First-principles data

At the vdW-DF-C09 level, the V_Ir^{×} defect (next to 2 Ir and 10 Ni) in Ir3Ni5 [Cmmm, #65] (32-atom supercell, Ni-rich conditions) (remark: doubtful: it includes the strain energy of another functional's geometry) shows a defect formation enthalpy ΔH_f of 2.03 eV.

According to PBEsol, the V_Ti^{×} defect in hafnium titanate [Pnc2, #30] (24-site supercell, all Δμ = 0 relative to the elemental phases) has a defect formation enthalpy ΔH_f of 15.98 eV.

At the HSE06 level, a neutral Zn vacancy (next to 8 Ag and 4 Zn) in Ag4Zn3 [I4/mmm] (35-atom cell, Zn-rich) (remark: doubtful: it includes the strain energy of another functional's geometry) shows a defect formation enthalpy ΔH_f of 0.52 eV.

According to MACE-MPA-0 (machine-learned potential), the V_Ga^{×} defect in InGa2Al2N5 [Imm2, #44] (30-site supercell, all Δμ = 0 relative to the elemental phases) has a defect formation enthalpy ΔH_f of 7.04 eV.

According to r²SCAN, the O_i^{×} defect in magnesium niobate [P21/c, #14] (36-site supercell, all Δμ = 0 relative to the elemental phases) has a defect formation enthalpy ΔH_f of 1.69 eV.

According to r²SCAN, the V_Ta^{×} defect (next to 6 Mo and 8 Ta) in Ta3Mo2 [R-3m, #166] (35-atom supercell, Ta-rich conditions) has a defect formation enthalpy ΔH_f of 5.17 eV.

At the PET-OMAD-S (machine-learned potential) level, a neutral Se interstitial in La2AsSe [P4/mmm] (32-atom cell, from the pure elements) shows a defect formation enthalpy ΔH_f of 0.07 eV.

At the PET-MAD-S 1.6 (machine-learned potential) level, the Se_S^{×} defect in Cd2HgS2Se [I-4m2, #119] (30-site supercell, all Δμ = 0 relative to the elemental phases) shows a defect formation enthalpy ΔH_f of 0.05 eV.

According to PET-OMat-S (machine-learned potential), the V_Sb^{×} defect in GaB4P4Sb [I-4, #82] (40-site supercell, all Δμ = 0 relative to the elemental phases) has a defect formation enthalpy ΔH_f of 3.42 eV.

According to r2SCAN+rVV10, the Ag_Na^{×} defect (site 2 of 2) in Na2AgPbCl6 [R3, #146] (30-site supercell, all Δμ = 0 relative to the elemental phases) has a defect formation enthalpy ΔH_f of 2.95 eV.

According to r2SCAN+SOC, the Sc_Hf^{×} defect in Sc3HfCu2 [P4/mmm, #123] (24-site supercell, all Δμ = 0 relative to the elemental phases) (remark: doubtful: it includes the strain energy of another functional's geometry) has a defect formation enthalpy ΔH_f of 0.07 eV.

At the HSE06 level, the V_Ca^{×} defect in Ca3Mg2Au3 [P-31m, #162] (48-site supercell, all Δμ = 0 relative to the elemental phases) (remark: doubtful: it includes the strain energy of another functional's geometry) shows a defect formation enthalpy ΔH_f of 1.91 eV.

At the GAM level, the Rh_Co^{×} defect (next to 11 Co and 1 Rh) in RhCo8 [I4/mmm, #139] (27-atom supercell, Rh-rich conditions) (remark: doubtful: it includes the strain energy of another functional's geometry) shows a defect formation enthalpy ΔH_f of 0.48 eV.

At the HSE06 level, a neutral P vacancy (site 1 of 4) in Al8P5Sb3 [Amm2] (32-atom cell, from the pure elements) (remark: doubtful: it includes the strain energy of another functional's geometry) shows a defect formation enthalpy ΔH_f of 4.48 eV.

At the r2SCAN+rVV10 level, the Mo_Al^{×} defect (next to 4 Al, 2 Mo, 2 Nb and 4 Ni) in NbMoNi2Al4 [P-4m2, #115] (32-site supercell, all Δμ = 0 relative to the elemental phases) shows a defect formation enthalpy ΔH_f of 0.82 eV.

According to MACE-MPA-0 (machine-learned potential), the Te_As^{×} defect in La2AsTe [P4/mmm, #123] (32-site supercell, all Δμ = 0 relative to the elemental phases) has a defect formation enthalpy ΔH_f of -0.38 eV.

According to r²SCAN, a neutral C interstitial in Ta2V2CN3 [P3m1] (32-atom cell, from the pure elements) has a defect formation enthalpy ΔH_f of 1.22 eV.

At the PBEsol level, the In_W^{×} defect in WInO4 [Cmmm, #65] (24-site supercell, all Δμ = 0 relative to the elemental phases) shows a defect formation enthalpy ΔH_f of 0.92 eV.

According to PBEsol, the Vac_V^{×} defect (site 1 of 2) in WV2IrO8 [Imm2, #44] (36-site supercell, all Δμ = 0 relative to the elemental phases) (remark: doubtful) has a defect formation enthalpy ΔH_f of 4.86 eV.

At the LDA level, the Li_Ti^{×} defect in LiCu3TiTe4 [P-43m, #215] (36-site supercell, all Δμ = 0 relative to the elemental phases) (remark: doubtful: it includes the strain energy of another functional's geometry) shows a defect formation enthalpy ΔH_f of 1.93 eV.

At the LDA level, the Ga_Pt^{×} defect in Hf4PtGa3 [Pmm2, #25] (32-site supercell, all Δμ = 0 relative to the elemental phases) (remark: doubtful: it includes the strain energy of another functional's geometry) shows a defect formation enthalpy ΔH_f of 1.05 eV.

At the PET-OMat-S (machine-learned potential) level, the Se_Sn^{×} defect in YSnSe2O [P4/nmm, #129] (30-site supercell, all Δμ = 0 relative to the elemental phases) (remark: doubtful: it includes the strain energy of another functional's geometry) shows a defect formation enthalpy ΔH_f of 1.21 eV.

At the HSE06 level, the Al_La^{×} defect (next to 4 Ag, 1 Al and 9 La) in La4AgAl [P4/mmm, #123] (24-site supercell, all Δμ = 0 relative to the elemental phases) (remark: doubtful: it includes the strain energy of another functional's geometry) shows a defect formation enthalpy ΔH_f of -0.30 eV.

According to PBEsol, a neutral Zn-on-Ru antisite in Sc4RuZn [P4/mmm] (24-atom cell, from the pure elements) has a defect formation enthalpy ΔH_f of 0.63 eV.